DFT results

crystal	space group	method	result	observed
Bi1 Rh1 Sc1	F$\bar{4}$3m	linear response in PBEsol	electron-phonon coupling parameter λ$_{el}$-ph 0.44	-
Th2PoTe	Fm-3m	GGA-PBEsol	ω$_{log}$ 11.4 meV; twice the first moment of the Eliashberg function α²F(ω) 14 meV²	-
Ba1 Br1 O2 Sb1	Cmcm	r²SCAN	magnetization M 0.00 μ_B/atom	-
B6 Th1	Pm$\bar{3}$m	GGA-PBEsol	lowest principal resistivity ρ$_{min}$ at room temperature (phonon scattering only) 5.76 μΩ cm; electrical resistivity anisotropy ratio (max/min) 1.00; phonon contribution to the electrical resistivity at 77 K (Ziman formula) 0.76 μΩ cm; temperature coefficient of the phonon-limited resistivity at room temperature 0.48 % per K; Drude relaxation time at room temperature 19.9 fs; DFT-PBEsol intraband plasma frequency 6.53 eV	-
Y3Pd20Si6	Fm-3m	r²SCAN	density 9.34 g/cc; energy relative to the most stable decomposition products -36 meV atom⁻¹; E$_{coh}$ per atom 5.05 eV/atom; D(E$_{F}$) 0.37 per eV per atom	-
Al1 O3 Rh1	C2/m	r²SCAN	electronic part of the relative permittivity at the r²SCAN level 5.18	-
Na2 O13 Ti6	C2/m	r²SCAN	calculated energy band gap 3.46 eV	band gap 3.5 eV (powder)
As4 K5	C2/m	r²SCAN	heat of formation -0.58 eV/atom	formation enthalpy -452.7 kJ/mol, or -0.5213 eV/atom (298 K)
thortveitite-type Cd$_{2}$As$_{2}$O$_{7}$	-	r²SCAN	density 5.34 g/cc; energy relative to the most stable decomposition products 7 meV atom⁻¹; E$_{coh}$ per atom 3.94 eV/atom	-
Li2MgHg	Fm-3m	r²SCAN	magnetization M 0.00 μ_B/atom	-
Cu2 Na2 S4 Zr1	C2/m	r2SCAN+rVV10	magnetization M 0.00 μ_B/atom	-
Hf1 P1 Ru1	Pnma	r²SCAN	α$_{sol}$ (flat surface) 49 %; −ε$_{1}$/ε$_{2}$ at 633 nm 0.00; reflectance at 633 nm 52 %; T$_{vis}$ (daylight, 10 nm thick film) 21 %; reflectivity difference ΔR between polarisations at λ = 633 nm 7 points	-